First-principles data

[r²SCAN] monoclinic praseodymium pentaphosphide (space group P2_1/m, #11): hole mass (at 15° from a) = 0.39 m_e, hole mass (along b) = 0.72 m_e, hole mass (at 15° from the normal to the ab plane) = 2.5 m_e
[r²SCAN+rVV10] monoclinic ZnIn2Cl8 (space group C2/m, #12): hole mass (at 23° from [101]) = 1.6 m_e, hole mass (along b) = 5.8 m_e, hole mass (at 15° from [10−1]) = 38 m_e
[r²SCAN+rVV10] Na2(NH3)H2 (space group Cm): hole mass (at 23° from [101]) = 1.1 m_e, hole mass (at 23° from [10−1]) = 1.6 m_e, hole mass (along b) = 2.7 m_e
[r²SCAN+rVV10] monoclinic C4H20MnN4Te2 (space group C2/c, #15): hole mass (at 7° from c) = 3.2 m_e, hole mass (at 7° from the normal to the bc plane) = 8.9 m_e, hole mass (along b) = 15 m_e
[r²SCAN] orthorhombic SrAg2ZrF8 (space group Pmmm, #47): hole mass (along b) = 7.1 m_e
[r²SCAN] monoclinic SrAuO2 (space group C2/m, #12): hole mass (along a) = 1.0 m_e, hole mass (along b) = 1.6 m_e, hole mass (along c) = 3.2 m_e
[r²SCAN] monoclinic CaLa2HfO6 (space group P2_1/c, #14): hole mass (at 7° from a) = 3.2 m_e, hole mass (along b) = 4.4 m_e, hole mass (at 7° from the normal to the ab plane) = 4.5 m_e
[r²SCAN] hexagonal AgCuF3 (space group P6_3/mmc, #194): hole mass (in the ab plane) = 8.9 m_e, hole mass (along c) = 5.8 m_e
[r²SCAN+rVV10] Li2LaYTe4 (space group P2/m): hole mass (normal to the bc plane) = 0.29 m_e, hole mass (along c) = 1.6 m_e, hole mass (along b) = 1.6 m_e
[r²SCAN] trigonal HgTiMoO6 (space group P3, #143): hole mass (in the ab plane) = 1.3 m_e, hole mass (along c) = 1.1 m_e
[r²SCAN+rVV10] rhombohedral cesium germanium bromide (space group R3m, #160): hole mass (in the ab plane) = 0.15 m_e, hole mass (along c) = 0.13 m_e
[r²SCAN+U] rhombohedral ZnFeTi(PO4)3 (space group R3c, #161): hole mass (in the ab plane) = 2.1 m_e, hole mass (along c) = 14 m_e
[r²SCAN] monoclinic Li2PbPuSe4 (space group P2/m, #10): hole mass (at 14° from the normal to the ab plane) = 0.56 m_e, hole mass (along b) = 0.90 m_e, hole mass (at 14° from a) = 3.2 m_e
[r²SCAN] monoclinic AgWO4 (space group P2/c, #13): hole mass (at 9° from the normal to the bc plane) = 1.2 m_e, hole mass (along b) = 2.9 m_e, hole mass (at 9° from c) = 5.1 m_e
[r²SCAN+rVV10] monoclinic K2SrThS4 (space group P2/m, #10): hole mass (at 12° from the normal to the bc plane) = 1.1 m_e, hole mass (along b) = 1.1 m_e, hole mass (at 12° from c) = 3.9 m_e
[r²SCAN+rVV10] monoclinic IrSbXeF12 (space group Cc, #9): hole mass (along a) = 6.5 m_e
[r²SCAN+rVV10] triclinic C7H7Cl2CuNO (space group P-1, #2): hole mass (at 20° from [110]) = 11 m_e, hole mass (at 24° from [101]) = 24 m_e, hole mass (at 11° from [1−1−1]) = 37 m_e
[r²SCAN+U] monoclinic cerium niobate: hole mass (at 5° from the normal to the bc plane) = 17 m_e, hole mass (along b) = 24 m_e, hole mass (at 5° from c) = 38 m_e
[r²SCAN+rVV10] triclinic C6H14CuN4O12 (space group P-1, #2): hole mass (at 9° from [01−1]) = 14 m_e
[r²SCAN+U] rhombohedral GaCr2VO6 (space group R3, #146): hole mass (in the ab plane) = 38 m_e
[r²SCAN+rVV10] monoclinic BiAlSe (space group P2_1/m, #11): hole mass (along b) = 0.074 m_e, hole mass (at 11° from [10−1]) = 2.3 m_e, hole mass (at 22° from [101]) = 6.2 m_e
[r²SCAN+rVV10] monoclinic SrPb2Br6 (space group C2/m, #12): hole mass (at 5° from c) = 1.8 m_e, hole mass (along b) = 3.8 m_e, hole mass (at 5° from the normal to the bc plane) = 4.0 m_e
[r²SCAN+rVV10] monoclinic K3NdTb2Te6 (space group C2/m, #12): hole mass (along b) = 0.38 m_e, hole mass (along a) = 0.38 m_e, hole mass (normal to the ab plane) = 2.1 m_e
[r²SCAN] monoclinic KBiP4O12 (space group P2_1/c, #14): hole mass (at 3° from a) = 2.5 m_e, hole mass (along b) = 2.7 m_e